formula, case, theory, remark, energy change on moving the solute from a substitutional site in bulk Mo to the most stable segregation site [eV]
V at the Σ19 symmetric tilt grain boundary of bcc Mo with boundary plane (116) and tilt axis [1-10], areal solute density 1/0.61 nm⁻², RPBE, the same calculation in r2SCAN missed its lab check, -0.24